DFT results

According to rVV10, C₁₅H₁₀O₂ (P1̄, no. 2) (at 3 GPa) has a mean electron mass of 1.37 m_e.
According to mTASK, Na₂SrSe₂ (P3̄m1, no. 164) (-2% biaxial strain in the (11-20) plane) (remark: doubtful) has a mean electron mass of 0.67 m_e.
At the MGGAC level, Mg₂Pb₂SnSe₅ (I4/mmm, no. 139) shows a mean electron mass of 0.16 m_e.
According to rVV10, C₆H₂₃N₃NiO₇Te (P1̄, no. 2) has a mean electron mass of 2.76 m_e.
At the EV93 level, KLiZnTe₂ (I4̄m2, no. 119) shows a mean electron mass of 0.23 m_e.
At the r2SCAN+rVV10 level, W3S2Se2Te2 (P3m1) shows a mean electron mass of 0.59 m_e.
At the r²SCAN level, BaPbSn₂O₆ (Pmm2, no. 25) shows a mean electron mass of 0.25 m_e.
According to HSE06, Sc₂SnTe (I4̄2d, no. 122) (remark: doubtful) has a mean electron mass of 1.24 m_e.
At the r²SCAN level, GaVO4 (Pnc2) (remark: doubtful) shows a mean electron mass of 2.85 m_e.
At the rSCAN level, orthorhombic AgCNS (+2% uniaxial strain along [001]) shows a mean electron mass of 0.77 m_e.
At the HSE06 level, Hg2NI (P63/mmc) (on the lattice of Hg2NBr) shows a mean electron mass of 0.24 m_e.
According to PBEsol, Y2Pt2O5 (P42/m) has a mean electron mass of 1.28 m_e.